Simulation summary

We ran hybrid DFT (HSE06) on MnAuO3 [P21/m] and found that its magnitude of the largest Mn magnetic moment within atomic spheres is 3.29 μ_B.

We ran hybrid DFT (HSE06) on triclinic K₂CuCr₂O₈·2H₂O [P-1, No. 2] and found that its magnitude of the largest Cu magnetic moment within atomic spheres is 0.78 μ_B.

When orthorhombic NiFeGaO₄ [Imma, No. 74] is calculated with hybrid DFT (HSE06), the magnitude of the largest Fe magnetic moment within atomic spheres is 3.83 μ_B and the magnitude of the largest Ni magnetic moment within atomic spheres is 1.65 μ_B.

We ran hybrid DFT (HSE06) on tetragonal AcMoO₄ [I4₁/a, No. 88] and found that its magnitude of the largest Mo magnetic moment within atomic spheres is 0.45 μ_B.